Simulation summary

1. dimerized Si(100)-(2×1) surface saturated with one H atom per dimer atom, bis(tert-butylimido)bis(dimethylamido)molybdenum adsorbed, in-plane cell area 2.36 nm²: r²SCAN+rVV10 supercell dipole moment change due to adsorption, positive when the positive end points to the vacuum 0.12 e Å, zero-point vibrational energy correction to E_ads 0.03 eV, harmonic entropy change of adsorption, ΔS_ads(250 °C, 1 bar) -223 J/(mol K)
2. amorphous SiO2 with a surface F density of 4.1 nm⁻², methoxo(methyl)bis(methylcyclopentadienyl)hafnium adsorbed, in-plane cell area 1.45 nm²: r²SCAN+rVV10 (remark: one patch of a glass that a learned potential made; the adsorbed molecule has a nearly broken bond; the slab has a lower form) supercell dipole moment change due to adsorption, positive when the positive end points to the vacuum 0.77 e Å, zero-point vibrational energy correction to E_ads 0.14 eV, harmonic entropy change of adsorption, ΔS_ads(250 °C, 1 bar) -261 J/(mol K)